First-principles data

At the DFT-PBE level, VWO4 (Pmn21) shows a ρ of 7.639 g cm⁻³, a mean nearest-neighbour (NN) spacing of 1.938 Å, a cell parameter a of 2.843 Å, a b of 9.541 Å, a cell parameter along the c axis of 4.789 Å and an average V-site bond length (6 nearest neighbors) of 1.977 Å.

At the DFT-PBEsol level, LaLuAl2O6 (I-42m) (+2% biaxial strain in the (001) plane, other dimensions held) shows a mean nearest-neighbour (NN) spacing of 2.001 Å, a minimum first-shell distance around Lu of 2.269 Å and a longest Lu–X distance (X = first-shell neighbor) of 2.269 Å.